DFT results

Crystal & Symmetry & Theory & Bulk modulus B$_{0}$ [GPa] & lab value \\
\hline
Be1 Hg2 S1 Te2 & #119 & r²SCAN & 51 & - \\
magnesium orthogermanate & #74 & MACE-MPA-0 (machine-learned potential) & 145 & Mg2GeO4 (phase not stated): bulk modulus = 179 GPa \\
K2InBiI6 & R3 & MACE-MPA-0 (machine-learned potential) & 13 & - \\
Ga2 S2 Se3 & #8 & HSE06 & 15 & - \\